| crystal | space group | system | functional | remark | result |
|---|---|---|---|---|---|
| the reaction MoOCl3* → MoCl3* + O* on Si-terminated Mo5Si3(110) | - | - | RPBE//rev-vdW-DF2 | the barrier may be far too high, as the path may not begin at the reactant's lowest pose | transition-state energy referenced to the vapour-phase reactant -0.92 eV |
| SiH$_{3}$CH$_{3}$* → SiH$_{2}$CH$_{3}$* + H* reaction on CH$_{3}$-precovered (8.2 CH$_{3}$/nm²) RuSi(110) of CsCl type with Ru/Si termination | - | simulation cell of 0.97 nm² in the surface plane | harmonic transition-state theory on RPBE//rev-vdW-DF2 | the surface itself rearranges; the layer rearranges into a higher form than its reference, and a lower one may exist | base-10 logarithm of the per-site reverse rate constant in s⁻¹ at 300 °C and unit coverages 10.0; log10 of the reactive sticking coefficient at 300 °C, neglecting site blocking by the layer -15.7 |
| ZrSiO4 | I41/amd | B on Si's site | r2SCAN with HSE06 band edges | this method missed its lab check | most positive thermodynamically stable charge state 1 e; lowest value of q among the stable charge states -1 e |
| GaF3(01-12) with one added GaF3 unit | - | ligand transfer F* + HCl → Cl* + HF, which hands Cl to the added Ga atom (originally bonded to 6 F), 2.01 nm² cell | ωB97M-V//r2SCAN+rVV10 | not checked against measurements | binding energy of the reactant on the surface before reaction (negative if bound) -0.26 eV; reaction energy with the surface in its lowest-energy configuration found, separated reactants to separated products -0.36 eV |
| In$_{2}$O$_{3}$(111) (bixbyite, clean surface) | - | Hf atom (in Cl3Hf; bonded to 3 Cl, and to 3 O of the surface) of reacted HfCl4 (split into Cl3Hf (on In and O) and Cl (on In)), adsorbate coverage of 0.56 per nm² | PBEsol ΔSCF on r2SCAN+rVV10 geometries | not checked against measurements; other products may be lower; less sure for a transition metal in a compound | XPS chemical shift of Hf 4f7/2 vs. Hf bonded to 4 Cl in HfCl$_{4}$(g) -2.11 eV |
| hydroxylated m-HfO$_{2}$(-111) with 2.3 terminal OH, 2.3 bridging OH and 2.3 H$_{2}$O per nm² | - | C atom (in C9H17N2Zr; bonded to H, 2 C and Zr; one of 5 alike) of the adsorbed product of the step O-H* + ZrCp(NMe2)3 → O-Zr(C5H5)(NMe2)2* + HNMe2, adsorbate coverage of 0.76 per nm² | r2SCAN on r2SCAN+rVV10 geometries | the product may have lower forms | Bader effective charge of carbon in the ground state -0.22 e; final-state Bader charge of C, including the core-hole charge -1.28 e; Bader electron gain ΔN of the adsorbate in response to core ionization (overestimates the transferred charge) 0.10 |
| IrCl(CO)$_{3}$* → Ir(CO)$_{3}$* + Cl* on Ir(111) precovered with 7.8 O/nm² | - | simulation cell of 1.03 nm² in the surface plane | harmonic transition-state theory on RPBE//rev-vdW-DF2 | may be too fast, as any rise to the separated fragments isn't counted | log10 k$_{f}$(200 °C) in s⁻¹ 4.7; log10 k$_{f}$(300 °C) in s⁻¹ 6.1; log10 k$_{f}$(400 °C) in s⁻¹ 7.1; log10 of the reactive sticking coefficient at 300 °C, neglecting site blocking by the layer -12.3 |
| Sr+Nb co-substituted HfO$_{2}$ with the tetragonal P42/nmc structure (cation-site fractions: 3.12% Sr, 6.25% Nb) | - | zero pressure, one Hf$_{29}$Nb$_{2}$SrO$_{64}$ SQS | r²SCAN | not checked against measurements; the tetragonal cell is distorted, and is tetragonal only on average | minimum pseudocubic lattice parameter 5.091 angstrom; intermediate axis length of the pseudocubic unit cell 5.097 angstrom; long-axis lattice parameter of the pseudocubic cell 5.171 angstrom |